{"compound": "Si", "system": "(C_Si + In_Si) complex, charge 0, spin 1/2, about Cs symmetry, nucleus: Si with 3 Si at 2.33 to 2.35 Å and 1 In at 2.56 Å, 4.05 Å from the atom with the most spin", "method": "HSE06", "remark": "the cell is far too small for this state; the isotropic part lacks core polarization", "²⁹Si Fermi contact term [MHz]": 5.45, "axial component b of the ²⁹Si hyperfine tensor (A∥ = a + 2b) [MHz]": -1.74}
{"compound": "clean copper (111) surface", "system": "reaction H2O → OH* + H* (dissociative adsorption), slab model with a 0.88 nm² lateral cell", "method": "RPBE//r²SCAN+rVV10", "remark": "r2SCAN+rVV10 missed its lab check on barriers", "transition-state energy relative to the adsorbed state [eV]": 1.44, "ΔE‡ measured from the infinitely separated reactants [eV]": 1.51, "reverse barrier [eV]": 0.99, "overall energy barrier (largest rise from any state to a later one) [eV]": 1.51}
{"compound": "*CH3CH2CCH → *CH3CH2CC + *H on the Co/Si-terminated CoSi2(110) facet", "method": "rev-vdW-DF2", "remark": "this method missed its lab check", "activation barrier relative to the adsorbed reactant [eV]": 1.75, "transition-state energy relative to the gas-phase reactant [eV]": -0.88}
{"compound": "α-cristobalite SiO2(101) surface with 4.9 single silanol groups per nm²", "system": "band of the Si-O stretch of OH bonded to Si (mixed with the bend of OH bonded to Si; motion of the slab's own bonds; 6 modes per cell) at the reacting site after the step Hf-O-H* + TiCl4 → Hf-O-TiCl3* + HCl (earlier: HfCl4 binds at O-H and loses Cl as HCl, then H2O replaces the grafted group's Cl with OH, releasing HCl (three times)), computational cell 1.6 nm² in area", "method": "rev-vdW-DF2", "remark": "such values missed their lab check in r2SCAN+rVV10; the product may have lower forms", "intensity-weighted mean harmonic frequency [1/cm]": 922}
{"compound": "a bilayer of ZrSSe (Se-Zr-S from the bottom) on SnS2 sliding from AbC AcB to AbC BaC stacking", "system": "sites lettered from the bottom, anions in capitals, strained to a common lattice", "method": "r²SCAN+rVV10", "remark": "not checked against measurements", "E_bind in the AbC BaC configuration [meV Å⁻²]": 16.49, "activation energy for interlayer sliding from AbC BaC stacking [meV per unit cell]": 19.56, "area-normalized sliding barrier from AbC BaC stacking [meV Å⁻²]": 1.657, "activation energy for interlayer sliding from AbC AcB stacking [meV per unit cell]": 10.01, "interlayer shear strength τs out of AbC BaC stacking [MPa]": 366}
{"compound": "SeZn", "system": "As_Zn, 1×10²⁰ cm⁻³ of defects in the +1 charge state, neglecting phonon-carrier scattering", "method": "r²SCAN + T-matrix and Boltzmann transport", "remark": "this method missed its lab check on dopants that give free carriers", "mode-averaged phonon scattering rate at 0.5 THz due solely to defect-induced mass disorder [ns⁻¹]": 0.00039, "mode-averaged phonon scattering rate at 1 THz due solely to defect-induced mass disorder [ns⁻¹]": 0.0094, "mode-averaged phonon scattering rate at 1.5 THz due solely to defect-induced mass disorder [ns⁻¹]": 0.11, "mode-averaged phonon scattering rate at 2 THz due solely to defect-induced mass disorder [ns⁻¹]": 0.86, "mode-averaged phonon scattering rate at 3 THz due solely to defect-induced mass disorder [ns⁻¹]": 1.0}
{"compound": "a-InGaZnO4 functionalized with OH at 6.9 groups/nm²", "system": "C atom (in C12H33N4Zr; bonded to 3 H and N; one of 4 alike) of reacted Zr(NEtMe)4 (turned into C12H33N4Zr (with H from the slab, on Ga and O)), 0.43 nm⁻² coverage", "method": "HSE06 ΔSCF on r²SCAN+rVV10 geometries", "remark": "its lab check passed, but had no case like this; one small patch, and a learned potential made the glass; the surface is metastable, as it has a lower form; other products may be lower", "C 1s binding energy (referenced to the vacuum level of the adsorbate-free surface, calibrated to one measured line) [eV]": 289.96}
{"compound": "antipolar orthorhombic (Pbca) Hf0.5Zr0.5O2 with Se on 3.12% of the anion sites", "system": "zero pressure, one Hf16Zr16O62Se2 SQS", "method": "r²SCAN+rVV10", "Se effective coordination number": 3.9, "average length of bonds to Se [Å]": 2.594}
{"compound": "Ge", "system": "(C_Ge + H_i) complex, q = 0, S = 1/2, nearly C_3v, lattice parameters fixed at experimental values", "method": "PBEsol on HSE06 geometries", "N↑ − N↓ summed over all C atoms [electrons]": 0.05, "N↑ − N↓ summed over all Ge atoms [electrons]": 0.84, "N↑ − N↓ summed over all H atoms [electrons]": 0.11}
{"compound": "4H-CSi", "system": "(B_C + Sc_Si) complex, most stable configuration of each charge state", "method": "r²SCAN", "remark": "not checked against measurements", "lowest principal value of the force dipole tensor at defect charge q = 0 (positive when it dilates the crystal) [eV]": 11.6, "intermediate principal elastic dipole component, charge 0 (sign convention: positive = expansive) [eV]": 17.2, "P1 in the 0 charge state (elastic dipole principal values ordered P1 ≥ P2 ≥ P3, positive for dilatation of the crystal) [eV]": 21.3}
{"compound": "2H-Se2W", "system": "(O_Se + v_W) complex, 2H polytype, at the measured lattice, charge -1, Cs symmetry, local vibrational mode: the 3rd highest of 4", "method": "r²SCAN", "remark": "the ground state's spin is unsure; may lie within the host's longitudinal optical band", "mode kinetic energy fraction on the defect O": 0.81, "fractional contribution to the mode kinetic energy from a W neighbour 1.96 Å away from the O of the defect": 0.04, "fractional contribution to the mode kinetic energy from a W neighbour 1.95 Å away from the O of the defect": 0.03, "angle between the c axis and the displacement of the defect O atom [°]": 55}
{"compound": "bare NiO(100)", "system": "etch step *Ni + *OH + HF(g) → *Ni-F + H2O(g) (HF turning OH into H2O; once the site has reacted with 1 HF), 1.38 nm² cell", "method": "ωB97M-V//r²SCAN+rVV10", "remark": "not checked against measurements; no Hubbard U", "adsorption energy E_ads prior to reaction, with negative values for exothermic adsorption [eV]": -1.20, "energy of the separated products relative to the separated reactants [eV]": 0.27}